Calculated properties

compound, symmetry, theory, maximum phonon frequency [cm⁻¹], frequency of the uppermost LO branch as q → 0 [cm⁻¹], average phonon frequency [cm⁻¹], Debye temperature from the mean lattice vibrational frequency [K], widest phononic band gap [cm⁻¹], phonon zero-point energy EZP [meV atom⁻¹]
CaBi2MnO6, R3, r2SCAN+U, 666, 664, 306, 587, 33, 56.9